r2SCAN run on Al3InSr2Zn4 [P-4m2, #115] finished: ε″ (interband, 3 eV) = 17, ε″ (interband, 5 eV) = 4.0
r2SCAN run on CTa3 [R-3m, #166] finished: ε″ (interband, 0.5 eV) = 60, ε″ (interband, 0.75 eV) = 64, ε″ (interband, 1 eV) = 40, ε″ (interband, 1.25 eV) = 31, ε″ (interband, 1.5 eV) = 25, ε″ (interband, 2 eV) = 18
r2SCAN run on U2Al3C4 [P63/mmc] finished: ε″ (interband, 3 eV) = 10, ε″ (interband, 5 eV) = 9.0
r2SCAN run on Au2CaGa5 [C2/m, #12] finished: ε″ (interband, 3 eV) = 14, ε″ (interband, 5 eV) = 4.1